Simulation summary

formula & case & functional & remark & result \\
\hline
reaction Ru(CH2CHCH2)2(cod)* → Ru(CH2CHCH2)(cod)* + CH2CHCH2* on Ru(0001) precovered with 1.9 CH2CHCH2 per nm² & 1.59 nm² cell, cod: 1,5-cyclooctadiene & r2SCAN+rVV10//rev-vdW-DF2 & the same calculation in rev-vdW-DF2 missed its lab check on clean surfaces' barriers; the path may rise further; a lower path may have been missed; only an estimate, as no saddle converged & activation barrier from the adsorbed reactant 0.28 eV \\
the reaction RhCp(CO)2* → Rh(CO)2* + (Cp)* on Rh(211) precovered with 7.3 CO per nm² & 1.78 nm² cell & RPBE//rev-vdW-DF2 & the barrier may be too high, as the path starts above the reactants' lowest state & activation barrier from the adsorbed reactant 1.07 eV; energy of the transition state relative to the gas-phase reactant 0.89 eV \\
reaction MoO2(acac)2* → MoO2(CH3C(O)CC(CH3)O)(acac)* + H* on Mo(110) precovered with 9.1 CO per nm² & 1.75 nm² cell, acac: acetylacetonate & r2SCAN+rVV10//rev-vdW-DF2 & the same calculation in rev-vdW-DF2 missed its lab check on clean surfaces' barriers & activation barrier from the adsorbed reactant 0.84 eV; energy of the transition state relative to the gas-phase reactant -3.55 eV; energy of the transition state less that on the clean surface, both relative to the gas 2.44 eV \\
reaction chd* → cyclo[CH2CHCHCHCHCH]* + H* on Ir(111) precovered with 1.9 hfac per nm² & 1.61 nm² cell, chd: 1,3-cyclohexadiene, hfac: hexafluoroacetylacetonate & RPBE//rev-vdW-DF2 & - & activation barrier from the adsorbed reactant 0.64 eV \\